Calculated properties

At the r2SCAN+rVV10 level, the (0001) surface of Mn-Sn compound Mn3Sn in P63/mmc (film thickness 8.5 Å) (remark: doubtful) shows a work function of 4.37 eV. At the PBE level, the (110) surface of PtNiGeSi in P4mm (film thickness 9.5 Å) shows a work function of 4.72 eV.